DFT results

PKU-5 (Al4B6O15), B vacancy, site 9b at 0.18 0.04 0.31; r2SCAN with HSE06 band edges; zero-phonon transition energy for electron capture by the q = -1 defect 4.20 eV; reorganization energy for electron capture by the q = -1 defect 4.74 eV; average vibrational quantum for electron capture by a centre of charge -1 90 meV; classical electron capture barrier for charge state -1 0.02 eV
orthorhombic BaLa2O4 (barium lanthanum oxide) in #62, (001) surface, terminated by O over O and Ba; r2SCAN; position of filled surface states above the valence band edge 0.16 eV; energy of the lowest unoccupied surface state below the CBM 0.17 eV; half the trace of the surface stress tensor (tensile positive) -0.4 N/m